δ′-LiAl3 (space group Pm-3m), (111) surface, 6.9 Å film by PBEsol → E_vac − EF 4.09 eV
AgMg2Sn2(001) (space group I41/amd, No. 141), 15.7 Å thick film by PBEsol → E_vac − EF 4.04 eV
BaO6PbS(110) (space group F-43m, No. 216), 8.8 Å thick film by optB86b-vdW (remark: doubtful: the cell's symmetry or starting geometry may have kept it from a lower structure) → E_vac − EF 5.83 eV
Se4SiSn, 2D form by RPBE+D3 (remark: doubtful) → E_vac − EF 5.34 eV
MoSi4W, (100) thin film, film thickness ca. 8 Å, Miller indices {001} in the underlying tetragonal lattice, Ge substitution at the outermost Si positions by PBE → E_vac − EF 4.42 eV
Ag2CuSn(010) (space group P21/m, No. 11), 9.1 Å thick film by r2SCAN → E_vac − EF 4.53 eV
WTiC2, (11-20) film, about 8 Å thick ({110} on the underlying cubic axes), with Zr for the outermost Ti by PBEsol → E_vac − EF 3.96 eV
tantalum(IV) sulfide, 2D form by PBE → E_vac − EF 5.09 eV
Ag, (0001) film, about 7 Å thick, with Au for the outermost Ag by LDA → E_vac − EF 5.05 eV
copper disulfide(001) (space group Pa-3, No. 205), 8.6 Å thick film by PBE → E_vac − EF 5.01 eV
copper(II) oxide(101) (space group P42/mmc, No. 131), 10.1 Å thick film by PBEsol → E_vac − EF 5.51 eV; vs lab value: CuO (tenorite, C2/c): work function = 5.3 eV
CoO4SrY(100) (space group I4mm, No. 107), 7.4 Å thick film by PBEsol → E_vac − EF 3.33 eV
ZrTaN2 (space group C2/m), (010) surface, 4.6 Å film by LDA → E_vac − EF 3.56 eV
MgPb(001) (space group C2/m, No. 12), 21.4 Å thick film by PBE → E_vac − EF 3.91 eV
AuPt(110) (space group P4/mmm, No. 123), 12.1 Å thick film by optB88-vdW → E_vac − EF 5.82 eV
Hf6C5 (space group C2/m), (110) surface, 4.7 Å film by PBEsol → E_vac − EF 3.11 eV
AsNbPTa(010) (space group Imm2, No. 44), 10.2 Å thick film by PBE → E_vac − EF 4.69 eV
NbMnGe4, (100) film, about 8 Å thick ({001} on the underlying tetragonal axes) by PBE → E_vac − EF 4.45 eV
Al2NiPt(100) (space group I4/mmm, No. 139), 10.4 Å thick film by PBEsol → E_vac − EF 4.82 eV
nickel germanide, (001) thin film, ~9 Å thick by PBE → E_vac − EF 4.48 eV
CHfN2Zr2(001) (space group Immm, No. 71), 9.8 Å thick film by r2SCAN+rVV10 → E_vac − EF 2.48 eV
Al (space group Fm-3m), (001) surface, 6.0 Å film by r2SCAN+D4 → E_vac − EF 4.48 eV; vs lab value: work function = 4.41 eV (fcc, (001) face)
NbS4W, neutral missing S atom (next to 1 Nb and 2 W) in a sheet, supercell size: 36 atoms by PBEsol → E_vac − EF 5.70 eV
InN2Sc, (100) thin film, thickness ≈ 10 Å, indexed as {110} in the underlying cubic cell by PBE (remark: doubtful) → E_vac − EF 3.74 eV
As2BaCoNi(100) (space group I-4m2, No. 119), 7.9 Å thick film by LDA → E_vac − EF 3.50 eV
nickel monosilicide(001) (space group Pmmn, No. 59), 9.4 Å thick film by rVV10 → E_vac − EF 4.64 eV; vs lab value: NiSi (Pnma): work function = 4.84 eV (approximate value)
CN5Ti6(100) (space group C2/m, No. 12), 9.0 Å thick film by PBE → E_vac − EF 3.06 eV
HfSn3Te8, 2D form by PBEsol → E_vac − EF 5.08 eV
ZnSnAsSb (space group R3m), (11-20) surface, 6.4 Å film by r2SCAN+SOC → E_vac − EF 5.01 eV
rhodium germanide, (100) thin film, ~9 Å thick, outermost Ge replaced by As by WC → E_vac − EF 4.81 eV
AuBiCoIn(010) (space group Pmn21, No. 31), 7.1 Å thick film by PBEsol → E_vac − EF 4.27 eV
GeSiTh2(010) (space group Pmc21, No. 26), 17.6 Å thick film by r2SCAN+rVV10 → E_vac − EF 3.45 eV